Simulation summary

crystal	space group	system	functional	calculated bandgap [eV]
CaZnP	C2/m	(110) face, 14.9 Å thick layer	HSE06	0.00